DFT results

r2SCAN ΔSCF predicts that the Ba–vacancy complex (Ba_Hf–Va_O) in monoclinic hafnium oxide (P2₁/c) (charge 0, on the O site with 3 Hf at 2.04 to 2.14 Å, atom: Ba with 8 O at 2.38 to 3.24 Å, part of the defect) (remark: such values missed their lab check, which had only other elements) has a ΔEB(Ba 3d) relative to Ba_Hf (q = -2) of 1.88 eV, a Ba 3d initial-state CLS vs. Ba_Hf (q = -2) of 1.94 eV and a final-state component of the Ba 3d CLS (vs. Ba_Hf with q = -2) of -0.06 eV.